Simulation summary

## tetragonal Fe<sub>6</sub>Co<sub>3</sub>PtNi<sub>2</sub> (No. 123), Zn incorporated on the Fe sublattice (site 2 of 3), x_Zn = 16.7%
PBEsol results
DOS near E<sub>F</sub> (about ±0.4 eV): 0.960 states/eV per atom
spin polarization near the Fermi level: -65.43 %
net magnetic moment of the simulation cell (spin only): 20.2 μB
maximum spin magnetic moment on a single atom: 2.874 μB